Simulation summary

PBEsol gives Ag2BiGaS4 (space group I-42m) (remark: doubtful) an average ε∞ of 8.775 and a zero-frequency electronic refractive index (directional average) of 2.962.
r²SCAN gives C6Cl4F8N2O6 (space group P-1) an average ε∞ of 2.261 and a zero-frequency electronic refractive index (directional average) of 1.504.